OFR2 predicts that intermetallic Ni₅Al (space group P6̄2m, hexagonal) has a density of states within about 0.4 eV of the Fermi level of 1.341 states/eV per atom, a spin polarisation near the Fermi level of -25.94 % and a largest spin moment on one atom of 0.262 μB.

r2SCAN+D3(BJ) predicts that a (010)-oriented Ba6 F1 O5 surface (space group C2/m, monoclinic) (11.6 Å film) has a density of states within about 0.2 eV of the Fermi level of 0.297 states/eV per atom.